Within r2SCAN+rVV10, beta-Mo$_{2}$N is found to have a density ρ of 9.59 g/cm3, a decomposition energy ΔE$_{d}$ (compound minus competing phases) of 42 meV atom⁻¹, a cohesive energy per atom of 5.97 eV/atom and an electronic DOS g(E$_{F}$) of 0.66 per eV per atom. In experiments on Mo2N (I41/amd), the density is 9.3 g/cm³ (β, tetragonal).

Within r2SCAN+U, Ag$_{7}$V$_{18}$O$_{48}$ [P1] is found to have a mean atomic volume of 12.6 Å³ per atom.

PbSi53 [F-43m] was studied in r2SCANh, where its magnetic moment per atom equals 0.00 Bohr magnetons per atom.

Within an optimally tuned hybrid (PBE-based), melilite-type Y$_{2}$Be$_{2}$GeO$_{7}$ is found to have a tuned short-range exact-exchange mixing parameter of 29.6 % and a ⟨r²⟩ − ⟨r⟩² of the Wannier function used for tuning of 1.17 Å².

KHoS$_{2}$ [R$\bar{3}$m] was studied in r2SCAN, without spin-orbit coupling, over all directions, where its electron effective mass equals 0.56 m0.

ZrTi$_{2}$S [Cmcm] was studied in r2SCAN, where its ΔE$_{f}$ equals -0.97 eV/atom.

Within r2SCANh, Bi$_{8}$Ga$_{16}$MoS$_{31}$ [P1] (remark: the magnetic order is undecided) is found to have a magnetic moment per atom of 0.07 Bohr magnetons per atom.

Within r2SCAN, the (001) surface of Co$_{19}$Si$_{8}$B$_{4}$ [C2] is found to have an E$_{surf}$ of 2.32 J m⁻².